At the DFT (r2SCAN) level, Ti2TaMo3 [Cmm2] shows a DOS within ~0.2 eV of EF of 1.167 states/eV per atom, an isotropically averaged Drude plasma energy of 5.705 eV and a bulk resistivity × MFP, directional mean of 7.041 10⁻¹⁶ Ω m².
According to DFT-LDA, CaYCu₂Ge₂ [P3̄m1] has a DOS within ~0.2 eV of EF of 0.574 states/eV per atom.
According to hybrid DFT (HSE06), W₆GeSi [Pm3̄] has a DOS within ~0.2 eV of EF of 0.329 states/eV per atom.
At the HISS level, L12 MnNi₃ [Pm3̄m] (+2% uniaxial strain along [001]) (remark: doubtful: the run may have ended in a false, metastable or unconverged electronic or spin state) shows a DOS within ~0.2 eV of EF of 0.335 states/eV per atom, a spin polarization near EF of -32.10 %, an E_strain of -0.146 meV atom⁻¹ and a σ (uniaxial, tension positive) of 0.741 GPa.
At the SCAN level, L11 PtCu [R3̄m] (+1.5% biaxial strain in the (11-20) plane) shows a DOS within ~0.2 eV of EF of 0.415 states/eV per atom and an avg. Fermi velocity vF of 7.666 10⁵ m/s.
At the r²SCAN+rVV10 level, Rh₅Cd [P4/mmm] (+1.2% uniaxial strain along [110]) shows a DOS within ~0.2 eV of EF of 1.258 states/eV per atom, an E_strain of 1.700 meV atom⁻¹ and a σ (uniaxial, tension positive) of 3.054 GPa.
According to DFT (PBEsol), Zr₂TaNbGe₂ [Immm] (-3% biaxial strain in the (001) plane) has a DOS within ~0.2 eV of EF of 0.424 states/eV per atom, an E_strain of 37.88 meV atom⁻¹ and an average in-plane stress (σxx + σyy)/2 (tensile > 0) of -11.84 GPa.
At the r²SCAN+SOC level, LiAgZnIn [F4̄3m] (on the lattice of PdAgZnIn) shows a DOS within ~0.2 eV of EF of 0.234 states/eV per atom and an avg. Fermi velocity vF of 12.99 10⁵ m/s.
At the rev-vdW-DF2 level, Nb₃Si₅As [C2] shows a DOS within ~0.2 eV of EF of 0.318 states/eV per atom.
At the DFT-LDA level, V₄C₂SSe [P6̄m2] (on the lattice of Ti4C2SSe) shows a DOS within ~0.2 eV of EF of 0.762 states/eV per atom.
According to DFT-LDA, MgY₂In [Fm3̄m] (on the lattice of MgSc2In) has a DOS within ~0.2 eV of EF of 0.647 states/eV per atom and an avg. Fermi velocity vF of 2.487 10⁵ m/s.
At the HISS level, TaRuNiCu [Pmmm] (-1.6% biaxial strain in the (001) plane) shows a DOS within ~0.2 eV of EF of 0.108 states/eV per atom, an E_strain of 10.19 meV atom⁻¹ and an average in-plane stress (σxx + σyy)/2 (tensile > 0) of -8.060 GPa.
According to DFT (PBEsol), V6CN2 [P312] (on the lattice of Ta6CN2) has a DOS within ~0.2 eV of EF of 0.784 states/eV per atom.
According to HSEsol, ZrTa₂C₂ [Immm] has a DOS within ~0.2 eV of EF of 0.252 states/eV per atom.
According to hybrid DFT (HSE06), CoNiGe4 [R-3m] (at 5 GPa) has a DOS within ~0.2 eV of EF of 0.181 states/eV per atom.
At the HSE12s+SOC level, Hf₂CB [I4₁/amd] (on the lattice of Hf2CN) shows a DOS within ~0.2 eV of EF of 0.266 states/eV per atom.
According to r²SCAN+SOC, Ga2Al2PSb3 [R3m] has a DOS within ~0.2 eV of EF of 0.024 states/eV per atom.
At the hybrid DFT (HSE06) level, Mo₂C [P3̄m1] (on the lattice of Ta2C) shows a DOS within ~0.2 eV of EF of 0.490 states/eV per atom and an avg. Fermi velocity vF of 6.491 10⁵ m/s.
According to DFT (PBEsol), Y₂ZnIn [P4/mmm] has a DOS within ~0.2 eV of EF of 0.727 states/eV per atom, an avg. Fermi velocity vF of 3.096 10⁵ m/s, an isotropic shear modulus μ (Hill approximation) of 36.33 GPa, an isotropic Young's modulus in the Voigt–Reuss–Hill (VRH) scheme of 92.25 GPa, an elastic stiffness constant C11 of 94.01 GPa and an elastic stiffness constant C12 of 50.03 GPa.
According to hybrid DFT (HSE06), TaCu₂ [Immm] has a DOS within ~0.2 eV of EF of 0.218 states/eV per atom and an avg. Fermi velocity vF of 7.340 10⁵ m/s.
According to r²SCAN+rVV10, TiCuB [P-3m1] (on the lattice of TiAuB) has a DOS within ~0.2 eV of EF of 0.568 states/eV per atom.
According to DFT-LDA, L12 TiCo3 [Pm-3m] (remark: doubtful) has a DOS within ~0.2 eV of EF of 1.109 states/eV per atom, an avg. Fermi velocity vF of 2.434 10⁵ m/s, a spin polarization near EF of -81.12 % and a highest spin moment of any atom of 1.075 μB.
According to TM, ZrCuAuZn [F4̄3m] has a DOS within ~0.2 eV of EF of 0.367 states/eV per atom and an avg. Fermi velocity vF of 5.217 10⁵ m/s.
According to r²SCAN+rVV10, ScCu₄Zn [F4̄3m] has a DOS within ~0.2 eV of EF of 0.474 states/eV per atom.
According to TPSS, Hf₂ZrTiN₄ [Pmmm] has a DOS within ~0.2 eV of EF of 0.359 states/eV per atom.
According to DFT-LDA, Lu₂Mg [P6₃/mmc] (on the lattice of Lu2In) has a DOS within ~0.2 eV of EF of 1.237 states/eV per atom.
According to rVV10, SrLa₂Al₂ [Cmmm] has a DOS within ~0.2 eV of EF of 1.246 states/eV per atom.
At the BLYP level, Hf4CO [P2/m] shows a DOS within ~0.2 eV of EF of 0.750 states/eV per atom.
According to WC, MnAu₂Ga [Fm3̄m] (-1.2% uniaxial strain along [110]) has a DOS within ~0.2 eV of EF of 0.425 states/eV per atom, an avg. Fermi velocity vF of 7.729 10⁵ m/s, a spin polarization near EF of -19.90 % and a highest spin moment of any atom of 3.876 μB.
According to DFT (r2SCAN), Ca₂MgPd₂ [Immm] has a DOS within ~0.2 eV of EF of 0.399 states/eV per atom.
At the BLYP level, Hf₃Mo₂Pd [P4/mmm] (on the lattice of Nb3Mo2Pd) shows a DOS within ~0.2 eV of EF of 0.865 states/eV per atom.
At the HISS+SOC level, LaZn3Si [I4mm] shows a DOS within ~0.2 eV of EF of 0.172 states/eV per atom.